Crystal, Space group, System, Method, Remark, Result
tetragonal Nb4VRu(101) slab, P4/mmm, thickness t = 9.0 Å, r²SCAN, -, average DOS within approximately ±0.2 eV of the Fermi level 0.876 states/eV per atom
tetragonal Hf2CrRh(110) slab, P4/mmm, thickness t = 9.0 Å, HSE, -, average DOS within approximately ±0.2 eV of the Fermi level 0.505 states/eV per atom; spin polarization ratio near the Fermi energy -47.59 %; maximum site-projected spin moment 3.662 μB
orthorhombic Rh2B(010) slab, Pnma, thickness t = 5.7 Å, vdW-DF-cx, -, average DOS within approximately ±0.2 eV of the Fermi level 1.120 states/eV per atom
hexagonal Ti6SnSb2(10-10) slab, P-62m, thickness t = 6.2 Å, r2SCAN+SOC, -, average DOS within approximately ±0.2 eV of the Fermi level 1.613 states/eV per atom
tetragonal AgAl(100) slab, P4/nmm, thickness t = 7.1 Å, TASK, doubtful, average DOS within approximately ±0.2 eV of the Fermi level 0.270 states/eV per atom
Ti3Cu2, I4/mmm, "(101) surface, 12.0 Å film", GGA-PBEsol, -, average DOS within approximately ±0.2 eV of the Fermi level 1.206 states/eV per atom
Au6AgIn2, -, "(100)-oriented slab, ~9 Å thick", GGA-PBEsol, -, average DOS within approximately ±0.2 eV of the Fermi level 0.350 states/eV per atom
rhombohedral PdSnSe2(11-20) slab, R-3m, thickness t = 5.9 Å, rVV10, -, average DOS within approximately ±0.2 eV of the Fermi level 0.620 states/eV per atom
L12 YPd3(111) slab, Pm-3m, thickness t = 4.7 Å, GGA-PBEsol, -, average DOS within approximately ±0.2 eV of the Fermi level 0.536 states/eV per atom
Ir8Rh, -, "(100) film, about 8 Å thick ({110} on the underlying cubic axes), with Au for the outermost Ir", MS1, -, average DOS within approximately ±0.2 eV of the Fermi level 1.230 states/eV per atom
hexagonal La2PdNiSb2, P-6m2, -, r²SCAN, -, average DOS within approximately ±0.2 eV of the Fermi level 0.409 states/eV per atom
hexagonal TiCu2, P6/mmm, -, r²SCAN, -, average DOS within approximately ±0.2 eV of the Fermi level 0.652 states/eV per atom; average Fermi velocity 4.335 10⁵ m/s
orthorhombic Ta5NbW6(001) slab, Immm, thickness t = 20.4 Å, r²SCAN, -, average DOS within approximately ±0.2 eV of the Fermi level 0.782 states/eV per atom
cubic HfFePtAl(110) slab, F-43m, thickness t = 6.6 Å, mBEEF, doubtful, average DOS within approximately ±0.2 eV of the Fermi level 0.605 states/eV per atom
hexagonal Sc2TeSe(11-20) slab, P-6m2, thickness t = 9.7 Å, HSE, -, average DOS within approximately ±0.2 eV of the Fermi level 0.478 states/eV per atom
TiAg4, I4/m, "(100) surface, 9.6 Å film", HSE, -, average DOS within approximately ±0.2 eV of the Fermi level 0.483 states/eV per atom
trigonal CoNiCu6(11-20) slab, P3m1, thickness t = 5.0 Å, HSE, -, average DOS within approximately ±0.2 eV of the Fermi level 0.372 states/eV per atom; spin polarization ratio near the Fermi energy 0.86 %; maximum site-projected spin moment 2.069 μB
tetragonal Cu8Si, I4/mmm, -, r²SCAN, -, average DOS within approximately ±0.2 eV of the Fermi level 0.274 states/eV per atom
orthorhombic Hf2Ga2Al, Fdd2, -, GGA-PBEsol, -, "average DOS within approximately ±0.2 eV of the Fermi level 0.512 states/eV per atom; G_VRH 76.90 GPa; Young's modulus (Voigt–Reuss–Hill average) 192.4 GPa; Poisson's ratio νH in the Hill approximation 0.251; speed of sound (longitudinal, polycrystalline) 4.786 km/s; transverse sound velocity vt of the polycrystalline aggregate 2.759 km/s"
tetragonal Hf3Ru2Ir, P4/mmm, -, HSEsol, -, average DOS within approximately ±0.2 eV of the Fermi level 0.359 states/eV per atom
tetragonal V3W5, P4/mmm, -, GAM, -, average DOS within approximately ±0.2 eV of the Fermi level 0.605 states/eV per atom
cubic CrMnIrSi(110) slab, F-43m, thickness t = 8.2 Å, GGA-PBEsol, doubtful, average DOS within approximately ±0.2 eV of the Fermi level 0.617 states/eV per atom; spin polarization ratio near the Fermi energy 38.92 %; maximum site-projected spin moment 3.312 μB
tetragonal Ba2AuO4, I4/mmm, -, GGA-PBEsol, -, average DOS within approximately ±0.2 eV of the Fermi level 0.101 states/eV per atom; G_VRH 49.74 GPa; Young's modulus (Voigt–Reuss–Hill average) 129.7 GPa; elastic constant C11 206.8 GPa; elastic constant C12 60.70 GPa; elastic constant C13 60.56 GPa
tetragonal BaLaAu4, I-4m2, -, r2SCAN+SOC, -, average DOS within approximately ±0.2 eV of the Fermi level 0.545 states/eV per atom
rhombohedral Sc2PTe2, R-3m, -, vdW-DF-C09, -, average DOS within approximately ±0.2 eV of the Fermi level 0.500 states/eV per atom
tetragonal Ti2Nb(001) slab, I4/mmm, thickness t = 17.5 Å, HISS, -, average DOS within approximately ±0.2 eV of the Fermi level 1.204 states/eV per atom
tetragonal La5As4S(110) slab, I4/mmm, thickness t = 6.1 Å, r2SCAN+D4, -, average DOS within approximately ±0.2 eV of the Fermi level 0.316 states/eV per atom
rhombohedral V2WMo2(0001) slab, R-3m, thickness t = 8.9 Å, r²SCAN, -, average DOS within approximately ±0.2 eV of the Fermi level 0.897 states/eV per atom
Ru2Co3, C2/m, "(100) surface, 10.9 Å film", mBEEF, -, average DOS within approximately ±0.2 eV of the Fermi level 0.992 states/eV per atom; spin polarization ratio near the Fermi energy -0.31 %; maximum site-projected spin moment 1.981 μB
rhombohedral Ga3AlN2P2, R3m, -, r²SCAN, -, average DOS within approximately ±0.2 eV of the Fermi level 0.060 states/eV per atom
CrFe3Ir4, I4/mmm, -, GGA-PBEsol, doubtful, average DOS within approximately ±0.2 eV of the Fermi level 1.093 states/eV per atom; spin polarization ratio near the Fermi energy -12.50 %; G_VRH 172.1 GPa; Young's modulus (Voigt–Reuss–Hill average) 419.8 GPa; elastic constant C11 412.5 GPa; elastic constant C12 170.3 GPa
TiPSe, -, "(001)-oriented slab, with a thickness of about 12 Å, orientation given in the ordered crystal's own axes", SOGGA, -, average DOS within approximately ±0.2 eV of the Fermi level 0.455 states/eV per atom